First-principles data

* interstitial H near the interface of HfSiO4 on Si(001), 7.6 Å into the amorphous HfSiO4 from interface 2, the lower (001) face of Si against HfSiO4, bonded to 1 O at charge +1, bonded to 1 Si at charge -1: DFT-r2SCAN (remark: one site in one model; the same calculation in HSE06 missed its lab check) transition level above valence band of Si (+1/-1) 0.12 eV
* H_i in the interfacial region of Al2O3 on Si(001), interface 2, a-Al2O3 on the lower Si(001) face, 1.0 Å into the Al2O3, charge +1: bonded to 1 O, charge -1: bonded to 1 Si: DFT-HSE06 (remark: one site in one model; its depth differs with its charge; this method missed its lab check) transition level above valence band of Si (+1/-1) 0.92 eV, transition level below conduction band of Si (+1/-1) 0.21 eV, transition level above valence band of amorphous Al2O3 (+1/-1) 4.26 eV, transition level below conduction band of amorphous Al2O3 (+1/-1) 1.18 eV
* Fe_i in the interfacial region of Si4O5N2 on Si(001), 0.2 Å into the Si from interface 2, bonded to 1 N + 4 Si at charge +2, bonded to 1 N + 5 Si at charge -1: DFT-r2SCAN (remark: one site in one model) transition level above valence band of Si (+1/0) 0.62 eV
* O_i in the interfacial region of HfO2 on Si(001), 0.9 Å into the amorphous HfO2 from interface 2, the lower (001) face of Si against HfO2, bonded to 1 Hf + 1 Si at charge 0, bonded to 1 Hf + 1 Si at charge -2: TASK (remark: one site in one model; one charge is only metastable; the defect moves or rebonds away from this site; the same calculation in HSE06 missed its lab check) transition level above valence band of Si (0/-2) 1.39 eV
* S on Si's site near the interface of SiO2 on Si(001) (model 3), 3.7 Å deep in Si, measured from interface 1: HISS (remark: one site in one model; the same calculation in HSE06 missed its lab check) transition level above valence band of Si (+1/0) 1.02 eV
* O vacancy near the interface of Hf0.5Zr0.5O2/SiO2 on the Si(001) substrate, 0.6 Å into the amorphous SiO2 from interface 2, the first interface of SiO2 with Hf0.5Zr0.5O2, at a site bonded to 2 Si: DFT-HSE06 (remark: one site in one model; a metastable level; the carrier is trapped on other atoms nearby; not converged with the cell's size; this method missed its lab check) transition level above valence band of Si (+2/+1) 1.05 eV, transition level below conduction band of Si (+2/+1) 0.08 eV, transition level above valence band of amorphous SiO2 (+2/+1) 4.57 eV, transition level below conduction band of amorphous SiO2 (+2/+1) 2.90 eV, transition level above valence band of amorphous Hf0.5Zr0.5O2 (+2/+1) 4.15 eV, transition level below conduction band of amorphous Hf0.5Zr0.5O2 (+2/+1) 1.15 eV